{"compound": "non-crystalline In–Ga–Zn oxide with [In]:[Ga]:[Zn] = 2:1:1", "system": "Ga atom (bonded to 4 O; to 5 O without the defect; 3.55 Å from the defect) at an O vacancy holding two H (charge +2; as one H on metal and a hydroxyl; the missing O was bonded to 2 Ga and 1 Zn; nearest metals Ga at 1.8 Å, Ga at 1.9 Å, Zn at 2.1 Å, Ga at 2.5 Å and Ga at 3.7 Å)", "method": "HSE06 on r2SCAN geometries", "remark": "such values missed their lab check; a learned potential made the glass", "quadrupole coupling C_Q of ⁷¹Ga [MHz]": 21.0}
{"compound": "amorphous In-Ga oxide (In:Ga = 2:1)", "system": "Ga atom (bonded to 4 O; 3.62 Å from the defect) at an O vacancy (charge 0; the missing O was bonded to 1 In and 2 Ga; nearest metals In at 1.7 Å, Ga at 1.8 Å, Ga at 2.5 Å, Ga at 3.3 Å and In at 3.4 Å)", "method": "LAK on r2SCAN geometries", "remark": "such values missed their lab check; a learned potential made the glass; includes a lasting rearrangement of the glass", "quadrupole coupling C_Q of ⁷¹Ga [MHz]": 18.4}
{"compound": "amorphous gallium zinc oxide with an atomic Ga:Zn ratio of 5:1", "system": "Ga atom (neighbours O at 1.82, 1.85 and 1.87 Å; H at 1.55 Å; nearest metal Ga at 3.10 Å; 1.55 Å from the defect) at an O vacancy holding two H (charge 0; as two H on metals; the missing O was bonded to 2 Ga and 2 Zn; nearest metals Zn at 1.8 Å, Ga at 2.0 Å, Ga at 2.1 Å, Zn at 2.3 Å and Ga at 3.3 Å)", "method": "LAK on r2SCAN geometries", "remark": "such values missed their lab check; a learned potential made the glass", "quadrupole coupling C_Q of ⁷¹Ga [MHz]": 26.0, "field-gradient asymmetry η": 0.49}
{"compound": "non-crystalline In–Ga–Zn oxide with [In]:[Ga]:[Zn] = 4:2:3", "system": "Ga atom (bonded to 4 O at 1.83 to 1.90 Å) (the lower in coupling of 2 such), pristine, quenched model 3", "method": "HSE06 on r2SCAN geometries", "remark": "such values missed their lab check; a learned potential made the glass; the sign means little, as η is near 1", "quadrupole coupling C_Q of ⁷¹Ga [MHz]": -8.8}
{"compound": "a-InGaZnO4 (low density, 4.75 g/cc)", "system": "Ga atom (bonded to 4 O; 3.70 Å from the defect) at an O vacancy (charge 0; the missing O was bonded to 2 In, 1 Ga and 1 Zn; nearest metals Ga at 2.0 Å, Zn at 2.5 Å, In at 2.6 Å, In at 2.9 Å and Zn at 3.3 Å)", "method": "r²SCAN", "remark": "such values missed their lab check; a learned potential made the glass", "quadrupole coupling C_Q of ⁷¹Ga [MHz]": 20.4, "field-gradient asymmetry η": 0.43}
{"compound": "non-crystalline In–Ga–Zn oxide with [In]:[Ga]:[Zn] = 2:1:2", "system": "Ga atom (bonded to 4 O; 2.45 Å from the defect) at interstitial H (charge -1; as a hydroxyl; nearest metals Zn at 2.3 Å, Ga at 2.5 Å, Ga at 2.5 Å, Zn at 2.6 Å and Zn at 2.8 Å)", "method": "LAK on r2SCAN geometries", "remark": "such values missed their lab check; a learned potential made the glass; metals trap two of the electrons, and in HSE06 such forms are almost never as stable as charge +1", "quadrupole coupling C_Q of ⁷¹Ga [MHz]": 12.9}
{"compound": "amorphous Ga2O3", "system": "Ga atom (bonded to 6 O; 3.47 Å from the defect) at an O vacancy holding one H (charge -1; as H on metal; the missing O was bonded to 3 Ga; nearest metals Ga at 1.3 Å, Ga at 1.6 Å, Ga at 2.6 Å, Ga at 3.5 Å and Ga at 3.5 Å)", "method": "LAK on r2SCAN geometries", "remark": "such values missed their lab check; a learned potential made the glass; metals trap two of the electrons, and in HSE06 such forms are almost never as stable as charge +1", "quadrupole coupling C_Q of ⁷¹Ga [MHz]": -7.6}
{"compound": "non-crystalline In–Ga–Zn oxide with [In]:[Ga]:[Zn] = 1:1:2", "system": "Ga atom (bonded to 4 O; 2.93 Å from the defect) at an O vacancy (charge +2; the missing O was bonded to 2 Ga and 1 Zn; nearest metals Zn at 1.9 Å, Ga at 2.2 Å, Zn at 2.5 Å, Zn at 2.6 Å and Ga at 2.9 Å)", "method": "LAK on r2SCAN geometries", "remark": "such values missed their lab check; a learned potential made the glass; includes a lasting rearrangement of the glass", "quadrupole coupling C_Q of ⁷¹Ga [MHz]": -11.2}
{"compound": "amorphous In-Ga-Zn oxide (In:Ga:Zn = 2:2:1)", "system": "Ga atom (bonded to 4 O; 3.64 Å from the defect) at interstitial H (charge -1; as a hydroxyl; nearest metals Ga at 2.6 Å, In at 2.6 Å, Ga at 2.6 Å, In at 2.7 Å and Ga at 3.1 Å)", "method": "r²SCAN", "remark": "such values missed their lab check; a learned potential made the glass; it may ionize in a larger cell; metals trap two of the electrons, and in HSE06 such forms are almost never as stable as charge +1", "quadrupole coupling C_Q of ⁷¹Ga [MHz]": 8.5, "field-gradient asymmetry η": 0.86}
{"compound": "amorphous In-Ga-Zn oxide (In:Ga:Zn = 2:3:1)", "system": "Ga atom (bonded to 4 O; 3.74 Å from the defect) at an O vacancy holding two H (charge 0; as two H on metals; the missing O was bonded to 1 In and 2 Ga; nearest metals Ga at 1.8 Å, In at 2.1 Å, Ga at 2.5 Å, Zn at 3.3 Å and Ga at 3.4 Å)", "method": "HSE06 on r2SCAN geometries", "remark": "such values missed their lab check; a learned potential made the glass", "quadrupole coupling C_Q of ⁷¹Ga [MHz]": 29.6}
{"compound": "amorphous indium gallium oxide with an atomic In:Ga ratio of 1:5", "system": "Ga atom (bonded to 6 O; 3.44 Å from the defect) at an O vacancy holding two H (charge 0; as two H on metals; the missing O was bonded to 1 In and 3 Ga; nearest metals Ga at 2.1 Å, Ga at 2.1 Å, In at 2.3 Å, Ga at 2.8 Å and In at 3.5 Å)", "method": "LAK on r2SCAN geometries", "remark": "such values missed their lab check; a learned potential made the glass", "quadrupole coupling C_Q of ⁷¹Ga [MHz]": 12.6}
{"compound": "non-crystalline In–Ga–Zn oxide with [In]:[Ga]:[Zn] = 3:2:1", "system": "Ga atom (neighbours O at 1.81, 1.85, 1.90 and 1.90 Å; nearest metal In at 2.95 Å; 3.76 Å from the defect) at an O vacancy (charge +2; the missing O was bonded to 2 In and 2 Ga; nearest metals In at 2.2 Å, Ga at 2.2 Å, Ga at 2.3 Å, In at 2.4 Å and In at 3.0 Å)", "method": "r²SCAN", "remark": "such values missed their lab check; a learned potential made the glass; includes a lasting rearrangement of the glass", "quadrupole coupling C_Q of ⁷¹Ga [MHz]": 19.1, "field-gradient asymmetry η": 0.29}